Computed values

DFT-r2SCAN run on Cu2Mg(PO4)2 (P1) finished: root-mean-square displacement of Cu along one axis at 298 K = 0.087 Å, root-mean-square displacement of Mg along one axis at 298 K = 0.083 Å, root-mean-square displacement of P along one axis at 298 K = 0.068 Å, root-mean-square displacement of O along one axis at 298 K = 0.087 Å
DFT-r2SCAN run on CuMnZrS4 (Imma) finished: root-mean-square displacement of Cu along one axis at 298 K = 0.112 Å, root-mean-square displacement of Mn along one axis at 298 K = 0.095 Å, root-mean-square displacement of Zr along one axis at 298 K = 0.107 Å, root-mean-square displacement of S along one axis at 298 K = 0.100 Å
DFT-r2SCAN run on thallium(I) periodate (I4_1/a) finished: root-mean-square displacement of Tl along one axis at 298 K = 0.167 Å, root-mean-square displacement of I along one axis at 298 K = 0.140 Å, root-mean-square displacement of O along one axis at 298 K = 0.176 Å
DFT-r2SCAN run on LiH3As2O7 (C2/m) finished: root-mean-square displacement of Li along one axis at 298 K = 0.129 Å, root-mean-square displacement of H along one axis at 298 K = 0.160 Å, root-mean-square displacement of As along one axis at 298 K = 0.086 Å, root-mean-square displacement of O along one axis at 298 K = 0.111 Å
DFT-r2SCAN run on BaMg2V2O8 (R-3) finished: root-mean-square displacement of Ba along one axis at 298 K = 0.102 Å, root-mean-square displacement of Mg along one axis at 298 K = 0.080 Å, root-mean-square displacement of V along one axis at 298 K = 0.069 Å, root-mean-square displacement of O along one axis at 298 K = 0.091 Å
r2SCAN+U run on MnHf(SO4)3 (R3c) finished: root-mean-square displacement of Mn along one axis at 298 K = 0.101 Å, root-mean-square displacement of Hf along one axis at 298 K = 0.077 Å, root-mean-square displacement of S along one axis at 298 K = 0.095 Å, root-mean-square displacement of O along one axis at 298 K = 0.151 Å
r2SCAN+U run on FeVF6 (R-3) finished: root-mean-square displacement of Fe along one axis at 298 K = 0.078 Å, root-mean-square displacement of V along one axis at 298 K = 0.075 Å, root-mean-square displacement of F along one axis at 298 K = 0.109 Å
DFT-r2SCAN run on gadolinium disulfide (P2_1/c) finished: root-mean-square displacement of Gd along one axis at 298 K = 0.083 Å, root-mean-square displacement of S along one axis at 298 K = 0.087 Å
r2SCAN+U run on BaSm2NiO5 (Immm) finished: root-mean-square displacement of Ba along one axis at 298 K = 0.104 Å, root-mean-square displacement of Sm along one axis at 298 K = 0.062 Å, root-mean-square displacement of Ni along one axis at 298 K = 0.076 Å, root-mean-square displacement of O along one axis at 298 K = 0.091 Å
r2SCAN+U run on CuNiFe4O8 (C2/m) finished: root-mean-square displacement of Cu along one axis at 298 K = 0.070 Å, root-mean-square displacement of Ni along one axis at 298 K = 0.066 Å, root-mean-square displacement of Fe along one axis at 298 K = 0.066 Å, root-mean-square displacement of O along one axis at 298 K = 0.073 Å
r2SCAN+U run on CoSi(BO3)2 (R-3) finished: root-mean-square displacement of Co along one axis at 298 K = 0.064 Å, root-mean-square displacement of Si along one axis at 298 K = 0.053 Å, root-mean-square displacement of B along one axis at 298 K = 0.060 Å, root-mean-square displacement of O along one axis at 298 K = 0.062 Å
r2SCAN+rVV10 run on Rb3K3SrI8 (R-3m) finished: root-mean-square displacement of Rb along one axis at 298 K = 0.196 Å, root-mean-square displacement of K along one axis at 298 K = 0.196 Å, root-mean-square displacement of Sr along one axis at 298 K = 0.178 Å, root-mean-square displacement of I along one axis at 298 K = 0.189 Å